First-principles data

With DFT-r2SCAN, we obtain for NiZn₂Al₆ (P6̄2m) a minimum Ni–Al interatomic distance of 2.44 Å and a minimum Zn–Al interatomic distance of 2.58 Å.

With DFT-r2SCAN, we obtain for Y₂Ir₄ZnSn₃ (P4̄m2) an enthalpy of formation of -0.56 eV/atom.

With DFT-r2SCAN, we obtain for K3NaMo2O8 (C2/c) a bulk modulus B of 31 GPa.

With r2SCAN+rVV10, we obtain for K₄HCl₃ (Cmmm) a potassium 3p occupation number per atom of 6.0, a mean energy of the filled potassium 3p states measured from the valence band edge of -12.80 eV, a hydrogen 1s occupation number per atom of 1.6, a mean energy of the filled hydrogen 1s states measured from the valence band edge of -0.16 eV, a chlorine 3p occupation number per atom of 5.8 and a mean energy of the filled chlorine 3p states measured from the valence band edge of -2.47 eV.

Calculations on Rb₂Mg₃Cl₈ (C2/m) with r2SCAN+rVV10 yield an electron effective mass at 4° from the c axis of 0.49 m_0 and a conduction-band effective mass normal to that direction of 0.44 m_0.

Calculations on Rb₄KTl₃Cl₈ (R3̄m) with r2SCAN+rVV10 yield an enthalpy of formation of -1.86 eV/atom.

With DFT-r2SCAN, we obtain for CaRhN (P4/mmm) an enthalpy of formation of -0.72 eV/atom.

With DFT-r2SCAN, we obtain for CoPdPt₁₄ (Amm2) a magnitude of the Co spin magnetic moment with spin-orbit coupling of 2.37 μ_B.

With DFT-r2SCAN, we obtain for Sr₂Ag₄Ga₃Sn (P4̄m2) a spectral reflectance R(λ) at 450 nm of 61 %, a spectral reflectance R(λ) at 550 nm of 68 %, a spectral reflectance R(λ) at 633 nm of 72 % and a spectral reflectance R(λ) at 650 nm of 72 %.

With r2SCAN+rVV10, we obtain for Cd₂ZnTe₂Se (Cmc2₁) a bulk modulus B of 49 GPa.

Calculations on Nb₂Ni₂Rh (P4/mbm) with DFT-r2SCAN yield a Drude plasma energy ħΩ_p of 3.40 eV, a root mean square (RMS) electron velocity on the Fermi surface of 3.98 ×10⁵ m/s, a figure of merit ρ0λ of 17.4 ×10⁻¹⁶ Ω m², a lowest plasma frequency ωp of 2.90 eV, a plasma frequency along the direction where it is highest of 4.22 eV and a ρ0λ along the best axis of 11.0 ×10⁻¹⁶ Ω m².

With DFT-r2SCAN, we obtain for YF₃ (Pm3̄m) an avg. Bader charge (Y) of 2.43 e and an avg. Bader charge (F) of -0.81 e.

With DFT-r2SCAN, we obtain for La₂Pt₃Ga (Fmmm) an average QTAIM atomic volume of La of 21.0 Å3, an average QTAIM atomic volume of Pt of 25.9 Å3 and an average QTAIM atomic volume of Ga of 16.9 Å3.

Calculations on Hf4GeC2 (Cmcm) with DFT-r2SCAN yield an average interband dielectric loss factor ε″ over the 800–2500 nm band of 24.

With DFT-r2SCAN, we obtain for Ca₂Ni₁₂Cu₅ (R3̄m) a N(EF) of 1.14 per eV per atom.

Calculations on CsBiSnI₆ (P312) with r2SCAN+rVV10 yield an electron DOS mass mde of 2.7 m_0, an effective density of states in the conduction band at 300 K of 1.1e+20 cm^-3, an energy distance from the lowest conduction band to the next of 0.06 eV, a mh* of 4.5 m_0, a mdh* of 4.9 m_0 and an effective density of states in the valence band at 300 K of 2.7e+20 cm^-3.

With DFT-HSE06, we obtain for LaTiO₂N (P1) a computed minimum direct band gap of 1.51 eV and a computed E_gap with SO coupling of 1.51 eV.

Calculations on NaAc₂WO₆ (R3̄) with r2SCAN+U yield a CBM effective mass of 3.30 m_0.

Calculations on Ba3TiAs3 (Cmce) with r2SCAN+rVV10 yield a minimum Ti–As interatomic distance of 2.50 Å and a minimum Ba–As interatomic distance of 3.24 Å.

Calculations on DyCo12B6 (R-3m) with DFT-r2SCAN yield a Dy 5d PDOS at EF (states/eV/Dy atom) of 0.27, a Co 3d PDOS at EF (states/eV/Co atom) of 0.74 and a B 2p PDOS at EF (states/eV/B atom) of 0.16.

Calculations on Ni14PtAu (Amm2) with DFT-r2SCAN yield a Ni 3d PDOS at EF (states/eV/Ni atom) of 0.84, a Pt 5d PDOS at EF (states/eV/Pt atom) of 0.47 and an Au 5d PDOS at EF (states/eV/Au atom) of 0.19.

Calculations on Cs₃CrF₇ (Pbam) with DFT-HSE06 yield a largest unsigned sphere-projected magnetic moment among chromium sites of 1.64 μ_B.

With DFT-HSE06, we obtain for Na₂ZnNiF₆ (P2₁/c) a computed band gap of 6.22 eV.

Calculations on Tl₂SrBe₂F₈ (C2) with r2SCAN+rVV10 yield an energy separation between the two highest valence bands of 0.21 eV.